Simulation summary

[vdW-DF2] trigonal Si3C (space group #164) (remark: without LO-TO splitting): ω_max(Γ) = 706 1/cm